First-principles data

compound	symmetry	system	experiment	theory	result
V-Nb-Ir compound V3Nb3Ir2	R32	-	-	HSE	density of states within about 0.2 eV of the Fermi energy 0.375 states/eV per atom
Sc2AlO	P63/mmc	-	-	HSE12s	K0 119 GPa
In3PAsSb	C222_1	-	-	r²SCAN	ρ 5.357 g/cm³; mean nearest-neighbour distance 2.627 Å; cell length a 6.199 Å; b 18.48 Å; lattice parameter c 6.191 Å; mean distance between the indium site and the 4 closest atoms 2.682 Å
1T-niobium(IV) telluride	P-3m1	external pressure of 2 GPa	NbTe2 (phase not stated) at ambient pressure: band gap 0 eV (metallic, no gap)	r²SCAN+D3(BJ)	calculated band gap 0.00 eV